Computed values

α-cristobalite SiO2(101) slab with single (Q3) silanols at a coverage of 4.9 nm⁻², C atom (in C8H20HfN2; bonded to 3 H and C; one of 4 alike) of the adsorbed product of the step O-Hf(NEt2)3* + H → O-Hf(NEt2)2* + HNEt2 (earlier: Hf(NEt2)4 binds at O-H and loses NEt2 as HNEt2), coverage = 0.61/nm2
functional: r2SCAN ΔSCF on r2SCAN+rVV10 geometries
remark: its lab check passed, but had no case like this; the product may have lower forms
E_B(C 1s) (adsorbate-free surface E_vac = 0, calibrated to one experimental line): 289.93 eV